Calculated properties

Q: What does r2SCAN+SOC give for Pd6Mn2B (space group No. 123)?
A: The orbital moment of Mn for c-axis magnetisation is 0.012 μB and the orbital magnetic moment of manganese with spins along the a axis is 0.012 μB.

Q: What does r2SCAN+SOC give for ThCr2Si2-type Ni2KSe2?
A: The orbital magnetic moment of selenium with spins along the a axis is 0.004 μB.

Task: estimate the r2SCAN+SOC result for ScMnIn5 (space group P4/mmm).
Answer: orbital moment of Mn for c-axis magnetisation 0.000 μB, orbital magnetic moment of scandium with spins along the a axis -0.014 μB and orbital magnetic moment of manganese with spins along the a axis 0.012 μB

Q: What does r2SCAN+SOC give for ScVPd14 (space group P4/mmm)?
A: The orbital moment of Sc for c-axis magnetisation is -0.003 μB, the Sc orbital magnetic moment (spin quantization axis along [110]) is -0.001 μB and the V orbital magnetic moment (spin quantization axis along [110]) is 0.013 μB.

Task: estimate the r2SCAN+SOC result for PtNi3 (space group No. 63).
Answer: orbital magnetic moment of platinum with spins along the a axis 0.101 μB and orbital moment μ_L of Pt for b-axis magnetisation 0.104 μB

Task: estimate the r2SCAN+SOC result for FeNi8Ge2 (space group Immm).
Answer: orbital magnetic moment of iron with spins along the a axis 0.052 μB and orbital moment μ_L of Fe for b-axis magnetisation 0.051 μB

Task: estimate the r2SCAN+SOC result for Nb6FeAs2 (space group P-62m).
Answer: orbital moment of Fe for c-axis magnetisation 0.026 μB and orbital magnetic moment of iron with spins along the a axis 0.025 μB

Task: estimate the r2SCAN+SOC result for Fe6Ni5Zn (space group Cmmm).
Answer: orbital moment of Zn for c-axis magnetisation -0.002 μB and orbital magnetic moment of zinc with spins along the a axis -0.003 μB

Task: estimate the r2SCAN+SOC result for FeLa2Si (space group No. 160).
Answer: orbital moment of Fe for c-axis magnetisation 0.053 μB

Task: estimate the r2SCAN+SOC result for GdLaCs2S4 (space group No. 164).
Answer: orbital moment of Gd with magnetisation in the [−0.07 −0.13 1] direction 0.019 μB and orbital magnetic moment of gadolinium with spins along the a axis 0.017 μB

Q: What does r2SCAN+SOC give for RhNi2 (space group No. 15)?
A: The orbital moment of Rh with magnetisation in the [1 0 0.14] direction is 0.058 μB and the orbital moment μ_L of Rh for b-axis magnetisation is 0.059 μB.

Task: estimate the r2SCAN+SOC result for FeMn2 (space group No. 63).
Answer: orbital magnetic moment of iron with spins along the a axis 0.049 μB and orbital moment μ_L of Fe for b-axis magnetisation 0.056 μB